crystal, symmetry, method, result
Ag5Bi4S9, "I4/mmm, tetragonal", "r2SCAN+rVV10, harmonic", "min. optical phonon freq. at Γ (DFT-r2SCAN, neg. if imag.) -14 cm⁻¹; highest zone-centre mode frequency from r²SCAN, neglecting LO–TO splitting 255 cm⁻¹; DFT (r2SCAN) frequency of the lowest-lying period-doubling lattice mode (imaginary taken as negative) -65 cm⁻¹; r²SCAN minimum phonon frequency (negative if imaginary, otherwise set to 0) -65 cm⁻¹; highest frequency in the r²SCAN phonon dispersion 296 cm⁻¹"
Hf3Ir2CuInSb2, "Imm2, orthorhombic", "r2SCAN, under hydrostatic pressure", B (hydrostatic compression) 144 GPa
RbCaH3, "Pm-3m, cubic", DFT-r2SCAN, formation energy per atom -0.50 eV per atom
ThTaMoO6, "Pna21, orthorhombic", r2SCAN+U+rVV10, mass per unit volume 8.59 g/cm^3; energy above the convex hull of competing phases 27 meV/atom
Pr3Tm2Ru2(100) slab, "C2/c, monoclinic", DFT-r2SCAN, work function Φ 2.36 eV
K2PdS, Cmcm, DFT-HSE06, atomic volume 25.4 Å³/atom
Ti4Co2Au2Zn, "I4/mmm, tetragonal", DFT-r2SCAN, total magnetic moment per atom 0.00 μB per atom
RuP2O6, "C2/c, monoclinic", r2SCAN+rVV10, atomic volume 11.8 Å³/atom